Computed values

CsLiMnCl6 (P312); r2SCAN+U+rVV10; net magnetization 0.33 μB per atom
CuAsS2 (R-3); hybrid DFT (HSE06); calculated band-gap energy 1.78 eV
vanadium(V) oxyfluoride (P1, #1); hybrid DFT (HSE06); calculated E$_g$^dir 4.89 eV; calculated E$_g$ (with SOC) 4.88 eV
full-Heusler SnMnRu$_2$; DFT (r2SCAN); λ at the reflectance dip 400 nm; minimum reflectance of the dip 48 %
YFeCrO5 (P21/c); r2SCAN+U; bulk elastic modulus 180 GPa
Cu$_5$LiBr$_6$ (P3m1, #156); r2SCAN+rVV10; nearest-neighbour Li–Br distance 2.40 Å; nearest-neighbour Cu–Br distance 2.43 Å
MgYTlBr$_6$ (P-31c, #163); r2SCAN+rVV10; average net Bader charge per Tl atom 0.73 e; average net Bader charge per Y atom 2.10 e; average net Bader charge per Mg atom 1.72 e; average net Bader charge per Br atom -0.76 e
AlCu$_2$BaSe$_4$ (I222, #23); r2SCAN+rVV10; plasma frequency 1.70 eV; r.m.s. Fermi speed 2.32 ×10⁵ m/s; bulk resistivity × electron mean free path 43.7 ×10⁻¹⁶ Ω m²; minimum unscreened plasma frequency 1.51 eV; maximum plasma energy ħω_p 1.89 eV; figure of merit ρλ along the optimal transport axis 38.6 ×10⁻¹⁶ Ω m²
CuPtPdTi (F-43m, #216); DFT (r2SCAN); Ti 3d orbital occupancy per atom 2.7; band center ε_3d − E$_F$ of occupied Ti states -2.83 eV; Pd 4d orbital occupancy per atom 9.3; band center ε_4d − E$_F$ of occupied Pd states -3.70 eV; Pt 5d orbital occupancy per atom 9.0; band center ε_5d − E$_F$ of occupied Pt states -4.01 eV
MoZnF$_6$ (C2/m, #12); r2SCAN+U shifted to the HSE06 gap; n (λ = 589 nm, E at 53° to a) 1.56; RI at 589 nm (along b) 1.61; refractive index at 19° from [001] at a wavelength of 589 nm 1.61
ZnMgGe$_2$O$_6$ (C2/c, #15); r2SCAN with spin–orbit coupling; valence-band spin splitting 0.00 meV; valence-band spin-splitting constant 0.00 eV Å; conduction-band spin splitting 0.00 meV; coefficient α of the linear-in-k spin splitting in the conduction band 0.00 eV Å
VIrSe$_4$ (Cm, #8); r2SCAN+rVV10; Ir 5d orbital occupancy per atom 7.6; band center ε_5d − E$_F$ of occupied Ir states -3.56 eV; V 3d orbital occupancy per atom 3.8; band center ε_3d − E$_F$ of occupied V states -2.60 eV; Se 4p orbital occupancy per atom 4.3; band center ε_4p − E$_F$ of occupied Se states -3.57 eV
Li$_{13}$P$_4$N$_{10}$Cl$_3$ (Fm-3m, #225); DFT (r2SCAN); valence-band separation E$_{v1}$ − E$_{v2}$ 0.20 eV
Zn$_3$Nb$_3$Ti$_2$ (Pmmm, #47); DFT (r2SCAN); stiffness coefficient c$_{11}$ 164 GPa; stiffness coefficient c$_{12}$ 122 GPa; stiffness coefficient c$_{13}$ 131 GPa; stiffness coefficient c$_{22}$ 179 GPa; stiffness coefficient c$_{23}$ 111 GPa; stiffness coefficient c$_{33}$ 180 GPa
Tc$_2$ThSi$_2$ (I4/mmm, #139); DFT (r2SCAN); modulus of the technetium nuclear quadrupole coupling e²Qq/h 28.7 MHz; highest zero-field quadrupole resonance frequency of the Tc nuclei 4.79 MHz; V$_{zz}$(Si) 2.67 ×10²¹ V/m²; Si quadrupolar asymmetry parameter η$_Q$ 0.00
Ni$_2$Te$_3$ (R-3c, #167); hybrid DFT (HSE06); calculated band-gap energy 0.00 eV